Simulation summary

transition-state theory on ωB97M-V//r2SCAN+rVV10 predicts that the reaction MoO2Cl* + H2 → MoHOCl(OH)* on amorphous HfO2 with 6.7 OH nm⁻² after the reaction O-H* + MoO2Cl2 → O-MoO2Cl* + HCl (in-plane cell area 1.19 nm², pressure of the gas 10 Pa) (remark: not checked against measurements; a lower path may exist; one patch of a glass that a learned potential made; with estimated vibrations) has a log10 k_fwd (k_fwd in s⁻¹, adsorbed reactant) at 250 °C of -4.3.
r2SCAN+rVV10 predicts that Mg-substituted polar orthorhombic Hf0.5Zr0.5O2 with Mg on 3.12% of cation sites and 1.56% of the O sites vacant to compensate it (epitaxially strained to the (111) plane of the polar phase at -2% biaxial strain, in its own lowest-energy orientation, single Zr16Hf15MgO63 SQS) (remark: not checked against measurements) has a total energy difference with respect to the Pca2_1 ferroelectric film of 0.0 meV per formula unit.
rev-vdW-DF2//r2SCAN+rVV10 predicts that the reaction Zr* + 4 F* + 3 Al(CH3)3(g) → Zr vacancy + ZrF(CH3)3(g) + 3 AlF(CH3)2(g) at a top Zr atom (originally bonded to 6 F) on amorphous ZrF4 (a-ZrF4) (surface area of 1.39 nm² per cell) (remark: r2SCAN+rVV10 missed its lab check on which materials etch; one site of one small amorphous model) has an overall reaction energy per atom removed of 3.37 eV.
harmonic transition-state theory on r2SCAN+rVV10//rev-vdW-DF2 gives the loss of one F atom from adsorbed SiFI to the Ni/Si-terminated NiSi(111) surface, leaving SiI* and F* (remark: the same calculation in rev-vdW-DF2 missed its lab check on barriers) a 300 °C reverse rate constant per site at unit coverages, log10(k/s⁻¹) of -3.8.
HSE06 (partly with r2SCAN force constants) + T-matrix predicts that aluminum-site antimony (SbAl) in wurtzite AlN (q = -2) (remark: not checked against measurements; the defect's scattering is probably a little low; a weak resonance can come from the cell's size; from a small supercell, whose images affect the defect strongly) has a phonon frequency at the scattering resonance of 2.3 THz.
DFT (r2SCAN) gives an In atom (bonded to 6 O; 3.76 Å from the defect) at an O vacancy holding one H (charge +1; as H on metal; the missing O was bonded to 1 In, 1 Ga and 1 Zn; nearest metals Ga at 1.8 Å, Zn at 2.0 Å, In at 2.5 Å, Zn at 3.3 Å and In at 3.8 Å) in a-InGaZnO (In:Ga:Zn = 5:1:6) (remark: not checked against measurements; a learned potential made the glass; without the cell's charged background, about 0.2 eV higher per unit of positive charge; with the core hole its sign may differ) an initial-state chemical shift of the In 1s binding energy from its mean in the defect-free film of 0.01 eV and a defect-induced initial-state shift in the In 1s binding energy of the same atom of -0.05 eV.
HSE06 on r2SCAN geometries gives Bi-doped 3C-SiC (F-43m) with 3.12% of the Si sites substituted (1.5×10²¹ cm⁻³) (non-SOC calculation, ordered array of neutral impurities, host at its undoped r2SCAN lattice constants) (remark: this method missed its lab check) a calculated energy gap change due to doping, between the band edges of host character of -0.023 eV.
ωB97M-V//ωB97X-D3(BJ) predicts that dissociative electron attachment to gas-phase BH2(CO) yielding BH(CO)⁻ + H (remark: not checked against measurements) has a 0 K thermochemical threshold energy of 2.76 eV.
r2SCAN-D4//ωB97X-D3(BJ) gives the prereactive complex for MoO2Br2(g) + Si(NH2)4(g) → MoO(OSi(NH2)3)(NH2)Br2(g) (singlet; second reactant: a molecular model of an amino group; surface modeled: silicon nitride) (remark: not checked against measurements) a relative enthalpy at 298 K (vs. separated reactants) of -92.7 kJ/mol.
ωB97M-V//ωB97X-D3(BJ) gives the gas-phase ScBr3···AlH(CH3)2 adduct formed prior to ligand exchange to ScHBr2 and Al(CH3)2Br (spin multiplicity 1) (remark: not checked against measurements) a relative enthalpy at 298 K (vs. separated reactants) of -135.0 kJ/mol.
DD-RSH-CAM predicts that Co on Zn's site in wurtzite ZnO [P63mc] (remark: less sure for a partly filled d or f shell; a charge may not be stable; the host's gap may be too wide; this method missed its lab check) has a transition level (+/3+) above Ev of 0.06 eV and a transition level (+/3+) below Ec of 3.88 eV.
DFT (r2SCAN) gives an O atom (bonded to 3 In; 2.87 Å from the defect) at an O vacancy holding one H (charge +1; as H on metal; the missing O was bonded to 1 In, 1 Ga and 2 Zn; nearest metals Ga at 1.9 Å, Zn at 2.4 Å, Zn at 2.5 Å, In at 2.8 Å and Ga at 3.3 Å) in amorphous InGaZnO4 (cooled at 270 K/ps) (remark: not checked against measurements; a learned potential made the glass; without the cell's charged background, about 0.2 eV higher per unit of positive charge; with the core hole its sign may differ) an initial-state chemical shift of the O 1s binding energy from its mean in the defect-free film of -0.43 eV and a defect-induced initial-state shift in the O 1s binding energy of the same atom of 0.20 eV.